DFT results

r2SCAN with semicore states predicts that a Zn atom (bonded to 4 O at 1.86 to 2.06 Å) in a-InGaZnO4 at a low density of 5.53 g/cm³ (defect-free, quenched sample 3) (remark: such values missed their lab check; a learned potential made the glass) has a C_Q (e²qQ/h) of ⁶⁷Zn of -28.6 MHz.